[GGA-PBEsol] In2Si25C27 (Imm2), close pair: binding energy Eb of the defect pair (negative for attraction) = -0.336 eV